Compound & Space group & Functional & Result \\
\hline
RbNiCoF$_6$ & Imma, No. 74 & r2SCAN+U & density 3.97 g/cm³; energy above competing phases 12 meV/atom \\
BaP$_3$ & P2$_1$/c, No. 14 & r²SCAN & density 3.76 g/cm³; energy above competing phases 10 meV/atom; cohesive energy 3.88 eV/atom \\
andalusite-type Al$_2$GeO$_5$ & - & r²SCAN & density 3.79 g/cm³; energy above competing phases 22 meV/atom; cohesive energy 5.90 eV/atom \\
Sc$_2$CuS & R$\bar{3}$m, No. 166 & r²SCAN & density 4.21 g/cm³; energy above competing phases 130 meV/atom; cohesive energy 4.78 eV/atom; states at Fermi level 0.59 per eV per atom \\